First-principles data

Within optB88-vdW, S1 Se1 W1 [R3m, No. 160] is found to have a formation energy from the elements of -0.78 eV per atom.
Within SevenNet-0 (machine-learned potential), O6 Pb2 Ru1 Zr1 [P4/mmm, No. 123] is found to have a formation energy from the elements of -1.66 eV per atom.
Within SevenNet-l3i5 (machine-learned potential), ordered SnS$_{1.75}$Se$_{0.25}$ [R3m, No. 160] is found to have a formation energy from the elements of -0.37 eV per atom.
Within GGA-PBEsol, ordered Sc$_{0.5}$Ga$_{0.5}$N [P3m1, No. 156] is found to have a formation energy from the elements of -1.12 eV per atom.
Within r²SCAN, Si2 Ta1 Ti1 [P$\bar{6}$m2, No. 187] (remark: doubtful: it includes the strain energy of another functional's geometry) is found to have a formation energy from the elements of -0.35 eV per atom.
Within r²SCAN, AlB3N2As2 [Cm] is found to have a formation energy from the elements of -0.26 eV per atom.
Within GGA-PBE, Ga1 In1 N3 Sc1 [I4mm, No. 107] is found to have a formation energy from the elements of -0.46 eV per atom.
Within r²SCAN, C1 F1 O3 Rb1 Zn1 [P$\bar{6}$m2, No. 187] is found to have a formation energy from the elements of -1.80 eV per atom.